compound & symmetry & system & theory & remark & result \\
\hline
ZB GaN containing 8.33% strontium and 8.33% germanium (cation basis) & - & no applied stress, one SQS realization with cell contents Ga$_{40}$Sr$_4$Ge$_4$N$_{48}$ & LDA & the same calculation in HSE06 missed its lab check & calculated band gap (counting any defect levels) 1.09 eV \\
an O vacancy near the interface of Al2O3 on GaN(0001) & - & 4.8 Å into the amorphous Al2O3 from interface 1, the Ga face, (0001), of GaN against Al2O3, total charge +2, reaction: H in the O vacancy + H on a nearby anion → the vacancy + H2 & HISS & one path at one site in one model; not checked against measurements & E$_a$,fwd 1.30 eV; barrier height for the reverse reaction 0.41 eV; energy difference between final and initial states, E$_f$ − E$_i$ 0.89 eV \\
Cu$_2$O(111), starting from the clean surface, with 0.8 O per nm² each exchanged for 2 Cl & - & reaction O(surface) + 2 HCl(g) → 2 Cl(surface) + H2O(g), 1.24 nm^2 surface supercell & rev-vdW-DF2//r2SCAN+rVV10 & not checked against measurements; a rebuilt layer, which a real surface needn't reach; its electronic state is in doubt & coverage-averaged reaction energy, 0 → this coverage -3.03 eV \\
V_O with added N near the a-ZrO$_2$/a-Al$_2$O$_3$ interface & - & 0.1 angstroms inside the Al$_2$O$_3$ (amorphous) from interface 1 & r²SCAN & one site in one model; includes a wider rearrangement of the stack; a lower structure may be missing; not checked against measurements & passivation reaction energy referenced to N$_2$ molecules, with the Fermi level at mid-gap of amorphous ZrO$_2$ (negative = exothermic) 0.60 eV; defect passivation energy using NH$_3$ precursor, 3/2 H$_2$ released, mid-gap Fermi level of amorphous ZrO$_2$ (negative = energy released) 1.59 eV \\
aluminum-doped Hf$_{0.5}$Zr$_{0.5}$O$_2$ in the polar Pca2_1 phase, Al on 6.25% of cation sites with compensating V_O on 1.56% of O sites & - & (001) film under +1% biaxial strain, one quasirandom Hf$_{15}$Zr$_{15}$Al$_2$O$_{63}$ supercell, lowest of the unconstrained polarization-reversal paths found, 32 f.u. reversed & LDA & not checked against measurements; the path passes a structure below both polar states & ferroelectric switching energy barrier 22.1 meV per formula unit \\
beta-Si$_3$N$_4$ (0001) (clean surface) & - & surface Si atom (bonded to 3 N, and to C of the adsorbate; 0.2 Å below the adsorbate-free surface's top heavy atom) beside reacted SiMe2(NMe2)2 (split into C6H17N2Si (on N and Si) and H (on N)), coverage = 0.67/nm2 & r2SCAN ΔSCF on r2SCAN+rVV10 geometries & its lab check passed, but had no case like this; the surface is metastable, as it has a lower form; other products may be lower & Si 2p3/2 BE (vs. E$_{vac}$ of the adsorbate-free surface, one-point calibration to experiment) 106.14 eV; Si 2p3/2 binding energy shift relative to the substrate peak -0.67 eV; Si 2p3/2 initial-state shift vs. the substrate line -0.60 eV; relaxation contribution to the Si 2p3/2 chemical shift with respect to the substrate peak -0.07 eV \\
alpha-Al2O3 & R-3c & Si on Al's site next to interstitial H, net spin 0 μB at charge +2 and 1 μB at charge +1 & HISS & it has rearranged away from the named sites; one charge is never the lowest (negative U); the pair isn't bound at some charges; such values missed their lab check & Franck–Condon relaxation energy in charge state +2 after a vertical transition from charge state +1 4.76 eV \\
In-Ga-O in the amorphous phase (In:Ga at. ratio 1:5) & - & O atom (bonded to 3 Ga at 1.87 to 1.94 Å), defect-free, melt-quenched sample 3 & LAK on r2SCAN geometries & such values missed their lab check; a learned potential made the glass & ¹⁷O QCC (C_Q) 6.29 MHz \\
gaseous Rh(EtCp)(cod) & - & name: (1,5-cyclooctadiene)(ethylcyclopentadienyl)rhodium & G0W0@ωB97X-D3(BJ)//ωB97X-D3(BJ) & not checked against measurements & E$_B$ of occupied level 1 (numbered from the HOMO, degenerate levels grouped) 6.9 eV; E$_B$ of occupied level 2 (numbered from the HOMO, degenerate levels grouped) 7.7 eV; E$_B$ of occupied level 3 (numbered from the HOMO, degenerate levels grouped) 8.2 eV; E$_B$ of occupied level 4 (numbered from the HOMO, degenerate levels grouped) 8.5 eV; E$_B$ of occupied level 5 (numbered from the HOMO, degenerate levels grouped) 8.6 eV; E$_B$ of occupied level 6 (numbered from the HOMO, degenerate levels grouped) 9.3 eV \\
Al+P co-substituted HfO$_2$ with the tetragonal P42/nmc structure (cation-site fractions: 6.25% Al, 6.25% P) & - & no applied stress, one SQS realization with cell contents Hf$_{28}$Al$_2$P$_2$O$_{64}$ & HSE06 on r2SCAN+rVV10 geometries & the same calculation in r2SCAN+rVV10 missed its lab check; the tetragonal cell is distorted, and is tetragonal only on average & energy relative to the m-phase -14.5 meV per formula unit \\
calcium-doped HfO$_2$ in the polar Pca2_1 phase, Ca on 6.25% of cation sites with compensating V_O on 3.12% of O sites & - & (111)-oriented film at +2% epitaxial strain, biaxial, one Hf$_{30}$Ca$_2$O$_{62}$ special quasirandom structure, uniform switching through the t-phase & r²SCAN & the same calculation in r2SCAN+rVV10 missed its lab check; the tetragonal structure is distorted; real films switch at far lower fields & intrinsic coercive field from the maximum slope of the switching path, forward 10.0 MV/cm; E$_c$ (intrinsic, max. path slope, backward) 5.5 MV/cm \\
interstitial O near the interface of amorphous La2O3 on amorphous SiO2 & - & 5.3 Å into the amorphous La2O3 from interface 1, bonded to 3 La + 1 O at charge +2, bonded to 4 La at charge -2 & HSE06 & one site in one model; includes a wider rearrangement of the stack; the defect moves or rebonds away from this site; this method missed its lab check & U_eff (q = -1) -1.05 eV \\
Si & - & S on a lattice site (S$_\text{Si}$), charge q = 0, n$_{def}$ = 1×10²⁰ cm⁻³ & r2SCAN + T-matrix and Boltzmann transport & this method missed its lab check; rough, as its electronic state depends on the k-points; sensitive to a small gap between the defect's levels & κ$_L$ (300 K, boundary MFP 20 nm) 12.8 W/mK; κ$_L$ (300 K, boundary MFP 100 nm) 22.2 W/mK; κ$_L$ (300 K, boundary MFP 1000 nm) 30.7 W/mK \\
α-cristobalite SiO2(101) with 4.9 single silanols per nm² & - & band of the O-H stretch of OH bonded to Hf (the highest in wavenumber of 3 such; one mode per cell) at the reacting site before the step Hf-O-H* + InMe3 → Hf-O-InMe2* + CH4 (earlier: HfCl4 binds at O-H and loses Cl as HCl, then H2O replaces the grafted group's Cl with OH, releasing HCl (three times)), 1.6 nm² cell & PBEsol & not checked against measurements & out-of-plane IR intensity per cell 110 km/mol \\
argutite (GeO$_2$) & - & substitutional Cd impurity at the Ge site (Cd$_\text{Ge}$), charge -2, atom: O with 2 Ge at 1.79 to 1.80 Å and 1 Cd at 2.14 Å, 2.1 Å from the defect & PBEsol ΔSCF on r2SCAN geometries & such values missed their lab check & O 1s core-level shift (CLS) referenced to the ideal bulk crystal -1.60 eV \\
GaSb (F-43m) with Ge on 1.56% of the Sb sites (2.7×10²⁰ cm⁻³) & - & periodic array of neutral dopants, at the undoped r2SCAN+rVV10 lattice, no spin-orbit coupling & LAK on r2SCAN geometries & not checked against measurements & depth of the Fermi level below the VBM (pristine host, same hole density, compensating jellium) 0.164 eV \\